According to rev-vdW-DF2, further Cl atom added to Rh(111) with an existing Cl coverage of 4.0 atoms nm⁻² (slab area 1.01 × 10⁻¹⁴ cm² per cell) has a shortest Cl-Rh distance (adsorbate Cl, surface Rh) of 2.40 angstrom.